crystal  symmetry  functional  static k value
tetragonal Li₃AgI₄  No. 121  r2SCAN  5